Within PET-OMAD-S (machine-learned potential), YScIr (Pnma) (remark: doubtful: it relaxed to a cell whose proportions differ from the given one's by over 8%; without LO-TO splitting) is found to have a highest Γ-point phonon frequency of 239 1/cm. Within rVV10, Ge₂ZrF₈ (C2/m) (remark: without LO-TO splitting) is found to have a highest Γ-point phonon frequency of 566 1/cm. RbWCl₆ (R3̄m) was studied in DFT-PBEsol (remark: without LO-TO splitting), where its highest Γ-point phonon frequency equals 380 1/cm. Within DFT-PBEsol, Lu2ZrO5 (Cmcm) (remark: without LO-TO splitting) is found to have a highest Γ-point phonon frequency of 711 1/cm. Within rVV10, InGeTe₃ (R3̄) (remark: without LO-TO splitting) is found to have a highest Γ-point phonon frequency of 256 1/cm. Nb₅S₄ (I4/m) was studied in PET-MAD-S 1.6 (machine-learned potential) (remark: without LO-TO splitting), where its highest Γ-point phonon frequency equals 364 1/cm. Within DFT-PBEsol, CaMnF₆ (Fm3̄m) (remark: without LO-TO splitting) is found to have a highest Γ-point phonon frequency of 643 1/cm. Within SevenNet-0 (machine-learned potential), MnSi2 (I4/mmm) (remark: without LO-TO splitting) is found to have a highest Γ-point phonon frequency of 445 1/cm. Y5Ru4Ga (P4/mmm) was studied in DFT-PBEsol (remark: without LO-TO splitting), where its highest Γ-point phonon frequency equals 222 1/cm. Within DFT-PBEsol, La₂YNi (P4mm) (remark: without LO-TO splitting) is found to have a highest Γ-point phonon frequency of 136 1/cm. Ru₂O₅ (C2/m) was studied in MACE-MPA-0 (machine-learned potential) (remark: without LO-TO splitting), where its highest Γ-point phonon frequency equals 675 1/cm. Pd2Ni3GeSi3 (Amm2) was studied in PET-OMat-S (machine-learned potential) (remark: without LO-TO splitting), where its highest Γ-point phonon frequency equals 365 1/cm. Ta8Pt (I4/mmm) was studied in DFT-PBEsol (remark: without LO-TO splitting), where its highest Γ-point phonon frequency equals 184 1/cm. SrLa₄Pt₄ (I4/m) was studied in DFT-PBEsol (remark: without LO-TO splitting), where its highest Γ-point phonon frequency equals 127 1/cm. Ta4Pd (Fmmm) was studied in PET-OMat-S (machine-learned potential) (remark: without LO-TO splitting), where its highest Γ-point phonon frequency equals 171 1/cm. Within PET-OMat-S (machine-learned potential), Pd2P (Fm-3m) (remark: without LO-TO splitting) is found to have a highest Γ-point phonon frequency of 257 1/cm.